First-principles data

When monoclinic Ag3Au6Zn (P2_1/m) is calculated with r2SCAN meta-GGA, the D(EF) is 0.28 per eV per atom.
We ran r2SCAN meta-GGA on BaCaLa (P4/nmm) and found that its number of electrons in occupied 5p states per Ba atom is 6.0, its centre of gravity of the occupied Ba 5p states with respect to the Fermi energy is -14.56 eV, its number of electrons in occupied 5d states per La atom is 2.4, its centre of gravity of the occupied La 5d states with respect to the Fermi energy is -0.81 eV, its number of electrons in occupied 4f states per La atom is 0.1 and its centre of gravity of the occupied La 4f states with respect to the Fermi energy is -0.63 eV.
When monoclinic Mn3FeP4 (Pm) is calculated with r2SCAN meta-GGA, the G is 123 GPa, the Young's modulus is 280 GPa, the Poisson coefficient is 0.14, the density ρ is 5.93 g/cc, the inverse volume compressibility is 127 GPa and the elastic anisotropy (universal index) is 0.18.
We ran r2SCAN meta-GGA on orthorhombic Ti6Mn5Si (Pmmn) (remark: metallic, and in good metals electrons carry most of the heat) and found that its bulk-to-shear modulus ratio is 1.67, its compressional wave velocity is 6.09 km s⁻¹, its transverse speed of sound is 3.51 km s⁻¹, its average elastic wave velocity vm is 3.90 km s⁻¹, its Debye temperature θD is 485 K and its amorphous limit of the lattice thermal conductivity is 1.3 W m-1 K-1.
We ran r2SCAN+rVV10 on Li2Tl2NpTe4 (C2/m) and found that its hole effective mass along a direction 27° from [101] is 0.88 m_0, its hole eff. mass (b direction) is 1.0 m_0 and its hole effective mass along a direction 12° from [10−1] is 3.0 m_0.
When tetragonal La5Cu2Ga3Al15 (I4mm) is calculated with r2SCAN meta-GGA, the shortest Cu–Al bond length is 2.43 Å, the shortest Ga–Al bond length is 2.51 Å and the shortest La–Al bond length is 3.20 Å.
When triclinic C10H11NO3S (P-1) is calculated with r2SCAN+rVV10 shifted to the HSE06 gap, the absorption threshold for vertical transitions at α = 1 μm⁻¹ is 4.60 eV, the calculated onset–gap separation (E_onset − E_gap) is 0.11 eV, the absorption threshold for vertical transitions at α = 10 μm⁻¹ is 4.73 eV, the direct absorption coefficient at 589 nm is 0.00 per μm and the limiting efficiency of a 0.5-micrometre-thick solar cell based on the direct absorption spectrum is 0.0 %.
When rhombohedral K2BiCu3F12 (R-3m) is calculated with r2SCAN meta-GGA, the Cu spin moment magnitude (with SOC) is 0.95 μB and the total spin magnetization with SOC is 3.99 μB per formula unit.